Computed values

With r²SCAN+rVV10, we obtain for BaEu₂I₆ in P3̄1m a site moments (Eu) of 6.93 μB.
With r²SCAN+U, we obtain for O₇P₂VZn in P1̄ an elastic constant (C45) of -18.5 GPa, an elastic constant (C46) of 4.0 GPa and an elastic constant (C56) of -7.4 GPa.